Within rev-vdW-DF2, Zn adlayer on the Mo(110) surface (1.12 nm² cell) (remark: lies above a mixture of thinner and denser layers in rev-vdW-DF2) is found to have a work function (10.7 per nm²) of 4.46 eV and a mean Bader charge per adsorbate (10.7 per nm²) of -0.08 e.
Within r2SCAN, a substitutional S impurity at the O site next to an O vacancy in quartz (silica) (P3_221) (net spin 1 μB at charge +1 and 0 μB at charge 0, in a metastable form at charge +1) (remark: one charge is never the lowest (negative U)) is found to have a mass-weighted displacement ΔQ between the charge states (+1/0) of 1.82 amu^½ Å and a largest displacement of an atom between the charge states (+1/0) of 0.12 Å.
Within DLPNO-CCSD(T)/CBS//B3LYP-D4 plus ωB97M-V/SMD solvation, the aqueous cleavage of the Si-C bond of Si(OH)3-CH2NH2 (a cluster model of a low-k film, as made or after a plasma) by HF (3 further explicit waters, etchant at 1 mol/L, associative path) (remark: this method missed its lab check; the change with temperature is unreliable) is found to have a log10 of the Eyring rate per bond in s⁻¹ (80 °C, 1 mol/L of etchant) of -3.1.
Within RPBE//rev-vdW-DF2, the splitting of adsorbed CH2CH into adsorbed C2H2 and one hydrogen adatom on the nitrogen-terminated (10-11) plane of epsilon-phase TaN (remark: the barrier may be too low, as DFT didn't follow the whole path) is found to have an activation barrier from the adsorbed reactant of 0.32 eV.
Ag on In's site in ZnInGaO4 (R3m) was studied in HSE06, where its zero phonon line (hole capture at charge -1) equals 1.79 eV, its relaxation energy (hole capture at charge -1) equals 0.91 eV, its mean phonon energy (hole capture at charge -1) equals 42 meV, its lower bound on the Huang Rhys factor (hole capture at charge -1) equals 21.4, its classical barrier to nonradiative capture (hole capture at charge -1) equals 0.22 eV and its emission peak if radiative (hole capture at charge -1) equals 0.89 eV.
Within PBE0-D3(BJ), gaseous Sr(dmap)2 (dmap: 1-dimethylamino-2-propoxo) is found to have a Sr-O distance (centre to ligand) of 2.236 Å, a Sr-N distance (centre to ligand) of 2.688 Å, an intrinsic atomic orbital charge on the central Sr of 1.83 e and a Bader charge on the central Sr of 1.59 e.
Within HSE06 on r2SCAN geometries, an O atom (bonded to 3 In; 2.78 Å from the defect) at an O vacancy holding two H (charge 0; as two H on metals; the missing O was bonded to 3 In; nearest metals In at 1.9 Å, In at 2.1 Å, In at 2.1 Å, In at 3.7 Å and In at 3.7 Å) in non-crystalline In-Ga oxide of metal composition In:Ga = 3:1 (remark: such values missed their lab check; a learned potential made the glass) is found to have a quadrupole coupling C_Q of ¹⁷O of 6.42 MHz.
Within r2SCAN, silver on an iridium site at a coherent twin boundary (CTB) on (111) in iridium (Ir) (Fm-3m) (remark: this method missed its lab check) is found to have a change in the fault energy per 1% of sites (estimated for a dilute random solution) of -3.7 mJ/m².
The etch step COF2(g) → COF (on 1 O and 1 Zr) + F (on 1 Zr) (COF2 breaking its C-F bond) on bare monoclinic ZrO2(-111) slab (1.33 nm² cell) was studied in r2SCAN+rVV10 (remark: charges from the smooth valence density), where its total Bader charge of the atoms that came from the gas (with the products adsorbed) equals -0.18 e.
gaseous CoOI2⁻ (quintet, anion of: diiodooxocobalt) was studied in ωB97X-D3(BJ), where its harmonic wavenumber (mode 1 of 6 in ascending order) equals 51 cm-1, its harmonic wavenumber (mode 2 of 6 in ascending order) equals 112 cm-1, its harmonic wavenumber (mode 3 of 6 in ascending order) equals 130 cm-1, its harmonic wavenumber (mode 4 of 6 in ascending order) equals 180 cm-1, its harmonic wavenumber (mode 5 of 6 in ascending order) equals 249 cm-1 and its harmonic wavenumber (mode 6 of 6 in ascending order) equals 892 cm-1.
Within r2SCAN, a Ru interstitial in Al7 Ga1 N8 (Cm) (an ordered alloy) is found to have a Bader charge of the Ru atom (defect charge +3) of 0.71 e, a Bader charge of the Ru atom (defect charge +2) of 0.33 e, a Bader charge of the Ru atom (defect charge +1) of -0.13 e, a Bader charge of the Ru atom (defect charge -1) of -0.75 e and a Bader charge of the Ru atom (defect charge -2) of -1.11 e.
An O atom (bonded to 1 Ga and 2 Zn at 1.79 to 1.94 Å) (the higher in coupling of 2 such) in amorphous In-Ga-Zn oxide (In:Ga:Zn = 1:3:2) (defect-free, quenched sample 2) was studied in r2SCAN (remark: such values missed their lab check; a learned potential made the glass), where its quadrupole coupling C_Q of ¹⁷O equals 4.51 MHz and its field-gradient asymmetry η equals 0.72.
a regular Al-O bond near the interface of amorphous Al2O3 on amorphous InGaZnO4 (0.8 Å into the amorphous Al2O3 from interface 2, total charge 0, reaction: Al-O + H2 → Al-H + H-O) was studied in HISS (remark: one path at one site in one model; not checked against measurements), where its energy of the initial state relative to the neutral site alone and H2 in the gas equals 0.70 eV and its energy of the transition state relative to the neutral site alone and H2 in the gas equals 1.39 eV.
Within optB86b-vdW on r2SCAN geometries, vacancy-assisted Co migration in tantalum disilicide (TaSi2) (P6_222) (on Si's site, paired with a vacancy of Si, rich limits set by the pure elements or spontaneous vacancies, ignoring other compounds) (remark: the same calculation in r2SCAN missed its lab check; diffusion in real samples may be far faster) is found to have an activation energy of diffusion with equilibrium vacancies (Ta-rich) of 2.24 eV and an activation energy of diffusion with equilibrium vacancies (Si-rich) of 2.92 eV.
Within ωB97X-D3(BJ), gaseous RuH2 (name: ruthenium dihydride) is found to have a zero-point energy of 0.303 eV.
Within PBEsol, the coincidence interface of Si-terminated CoSi2(111) with N-terminated WC-type TaN(0001) (matched at 7:12 surface cells, rotated by 10.9°, TaN strained by -2.2% and -2.2%) (remark: the same calculation in r2SCAN missed its lab check; an idealized interface; a lower structure may exist; the clean interface may be only metastable; the parted face is only metastable) is found to have a work of adhesion of 3.25 J/m² and a work of separation (each face keeping its interfacial atoms) of 3.25 J/m².